Computed values

Sn2GeTe2Se2 (space group C2/m); PET-OMAD-S (machine-learned potential); E_form -0.2 eV atom⁻¹
Au3Ag2In4 (space group P3m1); PET-OMAD-S (machine-learned potential); E_form -0.1 eV atom⁻¹
Sr3In4O9 (space group R32); HSE06; E_form -2.1 eV atom⁻¹
TiRh2Al3 (space group P4/mmm); LDA (remark: doubtful: it includes the strain energy of another functional's geometry); E_form -0.9 eV atom⁻¹